DFT results

Pd12TiZr3 (space group P-3m1, #164) / r2SCAN / volume per atom: 15.7 A^3/atom
BN2Sc (space group R3m, #160) / PET-OMAD-S (machine-learned potential) (remark: without LO-TO splitting) / highest phonon wavenumber at q = 0 (without LO–TO splitting): 936 cm-1
PtCo3Al (space group Imm2) / PBEsol / mass density: 11.07 g/cc / average nearest-neighbor distance: 2.437 Å / cell length a: 2.682 Å / cell length b: 3.337 Å / unit cell dimension c: 13.37 Å / mean bond length between the Co site and its 12 nearest neighbours: 2.542 Å
AlTiZn (space group P6_3/mmc, #194), uniaxially strained by -1% along [1-100] / LDA (remark: doubtful) / electronic DOS in a window of about ±0.2 eV centered on the Fermi energy: 0.504 states/eV per atom
AlAuGe2V4 (space group P-6m2, #187) / r2SCAN / heat of formation: 0.02 eV/atom
NbPd2 (space group Immm, #71) / HSE06 / electronic DOS in a window of about ±0.2 eV centered on the Fermi energy: 0.482 states/eV per atom / mean Fermi velocity ⟨vF⟩: 6.768 10⁵ m/s
As4AuHf2 (space group P-4m2, #115), constrained to the Hf2CuAs4 lattice / r2SCAN / electronic DOS in a window of about ±0.2 eV centered on the Fermi energy: 0.191 states/eV per atom
Co5Te8 (space group C2/m) / PET-OMat-S (machine-learned potential) (remark: without LO-TO splitting) / highest phonon wavenumber at q = 0 (without LO–TO splitting): 229 cm-1
Os2Au5Si (space group Pbam), on the lattice of Fe2Au5Si / HSE06 / computed energy gap: 0.00 eV
Zr3Pt4Sb2As2 (space group I-42m) / r2SCAN / heat of formation: -0.97 eV/atom
Cu2O10P2U (space group C2/m, #12), (010) plane strained biaxially by +2% / PBEsol+SOC / maximum local spin moment: 0.600 μB / maximum absolute m_orb over all atomic sites: 0.051 μB
AlBa2Zn7 (space group P-4m2, #115) / PET-OMat-S (machine-learned potential) / heat of formation: -0.20 eV/atom